First-principles data

NiAl [Pm-3m], free-standing 1.07 nm thick (111) film, 13 atomic layers, both faces Al-terminated, with 7.1 H atoms/nm² adsorbed in an ordered layer on the top face
functional: RPBE on rescaled r²SCAN geometries
remark: this method missed its lab check on elements' work functions
work function (mean of the top and bottom faces): 4.00 eV

pseudomorphic W on clean TiC(100), θ = 2 ML
functional: r²SCAN+rVV10
work function: 4.35 eV
shortest distance from the first layer to substrate C: 2.08 Å
Bader charge per atom of the first layer: 0.34 e
magnitude of the top layer's Hirshfeld spin moment per atom: 0.13 μB
top layer's d-band centre relative to the Fermi level: 0.31 eV